Calculated properties

Formula  Space group  System  Theory  Remark  Result  observed
In3GaTe2SeS  -  sheet  PBE  -  CBM depth below vacuum 4.39 eV  -
platinum palladium silicide PtPdSi  I-4m2, tetragonal  (100) facet, film 12.1 angstroms in thickness  vdW-DF-cx  -  density of electronic states g(E) within roughly 0.2 eV on either side of the Fermi level 0.312 states/eV per atom  -
hexagonal NbSi<sub>2</sub>(0001) surface  -  film 8.8 angstroms in thickness  PBEsol  -  work function φ 4.05 eV  NbSi2 (P6222): work function 4.19 eV (298 K)
β-NaBH<sub>4</sub>(001) surface  P4<sub>2</sub>/nmc, tetragonal  film 8.7 angstroms in thickness  PBEsol  -  specific surface energy 0.16 J m-2  -
Al<sub>5</sub>GaNP<sub>2</sub>As<sub>3</sub>  Cm, monoclinic  -  r2SCAN  -  mean atomic volume 19.8 A^3/atom  -
CuAu-I ordered InGaAs<sub>2</sub>  P-4m2, tetragonal  point defect Ge<sub>As</sub>, 25% Ge doping  PBE  doubtful  lattice parameter c 6.172 Å  -
Ga<sub>3</sub>PAsSb  P3m1, trigonal  neutral point defect V<sub>P</sub>, 24-atom cell, μ<sub>i</sub> = μ<sub>i</sub>(pure element)  PBE+D3(BJ)  doubtful: it includes the strain energy of another functional's geometry  defect formation enthalpy ΔH<sub>f</sub> 1.74 eV  -
tantalum niobium carbide Ta<sub>2</sub>NbC<sub>3</sub>  Immm, orthorhombic  (010) facet, film 9.0 angstroms in thickness  LDA  -  work function φ 3.98 eV  -
Sn<sub>2</sub>Si<sub>3</sub>C<sub>2</sub>Ge<sub>3</sub>  R3m, rhombohedral  -  PET-MAD-S 1.6 (machine-learned potential)  -  lowest zone-centre optic mode frequency (negative when imaginary) 43.76 cm⁻¹  -
intermetallic Mg<sub>2</sub>AlIn  P2/m, monoclinic  neutral point defect V<sub>Al</sub>, supercell of 32 atoms  LDA  -  density of electronic states g(E) within roughly 0.4 eV on either side of the Fermi level 0.391 states/eV per atom  -
In2AsSb  P3m1  neutral Sb-on-In antisite (next to 1 As and 3 Sb), 36-atom cell  r2SCAN  -  mean outward NN displacement Δr around the defect 0.126 Å; largest atomic shift in the host crystal 0.264 Å  -
Y<sub>2</sub>ClF(11-20) surface  R3m, rhombohedral  film 5.5 angstroms in thickness  LDA  doubtful: it includes the strain energy of another functional's geometry  specific surface energy 0.91 J m-2  -
Sb2Se3  -  neutral Se-on-Sb antisite in a sheet, 35-atom cell  revPBE+D3(BJ)  -  work function φ 4.45 eV  -
intermetallic PtCu<sub>2</sub>(010) surface  P2<sub>1</sub>/m, monoclinic  film 6.8 angstroms in thickness  r2SCAN  -  mean nearest-neighbor separation 2.513 Å; distance between the top and bottom atomic planes of the slab 5.229 Å; minimum nearest-neighbour distance 2.477 Å  -
titanium silicide TiSi<sub>2</sub>  -  (001)-oriented film, roughly 11 Å in thickness, outermost Ti sites occupied by Zr  PBEsol  -  work function φ 3.39 eV  -
intermetallic CoAgAl<sub>2</sub>  P4/mmm, tetragonal  -  PET-OMat-S (machine-learned potential)  -  mean atomic volume 14.1 A^3/atom  -
Mn<sub>2</sub>AsPO<sub>8</sub>  Amm2, orthorhombic  -  LDA  doubtful: it includes the strain energy of another functional's geometry  mixing energy relative to MnPO<sub>4</sub> and MnAsO<sub>4</sub> in the Cmcm structure 7.196 meV per atom  -
gallium phosphide GaP  -  (110)-oriented film, roughly 10 Å in thickness, outermost P sites occupied by Sb  rev-vdW-DF2  -  theoretical band gap E<sub>g</sub> 0.00 eV  -
Fe5CoRhPd3  P4mm  -  PET-OMat-S (machine-learned potential)  -  mean atomic volume 13.3 A^3/atom  -
manganese vanadium phosphide MnVP<sub>2</sub>  Pmn2<sub>1</sub>, orthorhombic  (010) facet, film 5.3 angstroms in thickness  PBEsol  doubtful  specific surface energy 2.70 J m-2  -
scandium aluminum antimonide ScAlSb<sub>2</sub>  R3m, rhombohedral  neutral point defect V<sub>Al</sub>, supercell of 28 atoms  HSEsol  doubtful  theoretical maximum gap around the Fermi energy 0.594 eV  -
magnesium zinc fluoride Mg<sub>3</sub>ZnF<sub>8</sub>  C2/m, monoclinic  point defect Na<sub>Mg</sub> (site 2 of 2), 16.7% Na doping  mBJ  -  net spin magnetisation per cell 1 Bohr magnetons; largest single-site spin moment (m<sub>max</sub>) 0.278 Bohr magnetons  -
Cd<sub>5</sub>S<sub>3</sub>Te<sub>2</sub>(100) surface  I-4m2, tetragonal  film 8.8 angstroms in thickness  PBE  -  theoretical band gap E<sub>g</sub> 1.09 eV  CdS0.6Te0.4 (alloy): optical gap 1.54 eV (film, direct allowed transition, Tauc plot)
NaCl-type LaSb(001) surface  -  film 16.4 angstroms in thickness  rev-vdW-DF2  -  work function φ 4.08 eV  -
intermetallic RuNiAl<sub>3</sub>  I4mm, tetragonal  -  PBE  -  lattice parameter a 3.090 Å; lattice parameter c 14.05 Å; mass density 5.957 g/cm^3; mean nearest-neighbor separation 2.536 Å; minimum nearest-neighbour distance 2.495 Å  -
tantalum tungsten nitride TaWN<sub>2</sub>  Imm2, orthorhombic  (100) facet, film 4.3 angstroms in thickness  r2SCAN  -  density of electronic states g(E) within roughly 0.2 eV on either side of the Fermi level 0.805 states/eV per atom  -
NbVSn2O8  Immm  -  LDA  doubtful: the cell and its end members may not have kept one structure  mixing energy relative to VSn<sub>3</sub>O<sub>8</sub> and Nb<sub>3</sub>VO<sub>8</sub> in the Immm structure -0.135 meV per atom  -
intermetallic MnFeNi<sub>2</sub>  P4mm, tetragonal  -  PBE  -  mean atomic volume 11.0 A^3/atom  -
TlGaTeS  R3m, rhombohedral  atomically thin sheet, 2-layer slab  LDA  -  Fermi-level density of states 0.252 states/eV per atom  -
BaPbSSe  R3m, rhombohedral  point defect K<sub>Ba</sub>, 1 of 7 replaced  PBE  -  ΔE<sub>sub</sub> 2.76 eV  -
Si3GeSn2  P3m1  -  SevenNet-l3i5 (machine-learned potential)  -  bulk modulus K 61 GPa  -
cadmium chloride CdCl<sub>2</sub>  P-4m2, tetragonal  point defect In<sub>Cd</sub>, 1 of 8 replaced  r²SCAN+D3(BJ)  -  lattice parameter a 4.138 Å; lattice parameter c 4.941 Å; mean dopant–neighbour distance over the 4 closest atoms 2.611 Å; ΔV<sub>atom</sub>/V<sub>atom</sub> 0.709 %  -